Computed values

Task: estimate the DFT-PBE result for rhombohedral Li2NbSbO6 (R3) (100% unlike-species pairs, R3 ordering) (remark: doubtful: it includes the strain energy of another functional's geometry).
Answer: energy relative to the R3 order with 46% unlike pairs -45.02 meV/atom